First-principles data

## fcc Co
LDA results
θD from the mean sound velocity: 546.7 K
measured: Debye temperature = 410 K (cubic)

## MnPbS2 [C2/m]
PET-OMat-S (machine-learned potential) results
θD from the mean sound velocity: 248.8 K

## SnTi2O6 [C2]
PBEsol results
θD from the mean sound velocity: 204.2 K

## LiZnN [P21/c]
SevenNet-l3i5+D3(BJ) (machine-learned potential) results
θD from the mean sound velocity: 435.0 K

## Al2AsSb [C222]
PET-OMat-S (machine-learned potential) results
θD from the mean sound velocity: 325.6 K

## ZnGeCS [Pmm2]
PBEsol results
θD from the mean sound velocity: 470.2 K

## Si5Ge7 [C2]
GFN1-xTB (tight binding) results
θD from the mean sound velocity: 357.6 K

## In2GaAl2N5 [Cm]
PET-MAD-S 1.6 (machine-learned potential) results
θD from the mean sound velocity: 582.0 K

## YLuF6 [P2/m]
PBEsol results
θD from the mean sound velocity: 385.9 K

## Pd [Fm-3m]
PBE results
θD from the mean sound velocity: 262.2 K
measured: Debye temperature = 274 K (low-temperature value)

## Al3PAs2 [I-4m2], constrained to the Ga3PAs2 lattice
LDA results
θD from the mean sound velocity: 434.9 K

## Ga2PAs [P-4m2], constrained to the Al2PAs lattice
PBEsol results
θD from the mean sound velocity: 375.8 K